{"formula": "InGaSe3", "sg": "C2/m", "case": "sheet, 1 layer", "xc": "DFT-r2SCAN", "E_vac − E_VBM [eV]": 6.48}
{"formula": "NbZr5B3C2", "sg": "C2/m, No. 12", "xc": "DFT-r2SCAN", "calculated density [g cm⁻³]": 6.196, "average nearest-neighbor distance [Å]": 2.323, "lattice constant a [Å]": 10.68, "lattice parameter b [Å]": 4.754, "c [Å]": 6.755, "conventional unit-cell parameter β [degrees]": 108.9}
{"formula": "CdNa6Ge2", "sg": "C2/m, No. 12", "case": "(010) surface, 7.8 Å slab", "xc": "DFT-r2SCAN", "D(E) averaged from about 0.2 eV below to about 0.2 eV above EF [states/eV per atom]": 0.361}
{"formula": "CrTa2Se6", "sg": "C2/m, No. 12", "xc": "rVV10", "wavenumber of the lowest-lying optical phonon at the Brillouin zone centre (negative if imaginary) [cm⁻¹]": 49.54}